compound	space group	case	method	largest phase-matchable effective SHG coefficient at 532 nm [pm/V]	NLO FOM d²/n³ (phase-matched, 532 nm) [pm²/V²]	powder SHG coefficient at 532 nm [pm/V]	maximum SHG coefficient d for parallel pump and harmonic polarizations at 532 nm [pm/V]
LiBF3(BF4)	P3, No. 143	wavelength: 532	at 532 nm, r2SCAN carried to HSE06's gap by Miller's rule	0.03	0.001	0.05	0.12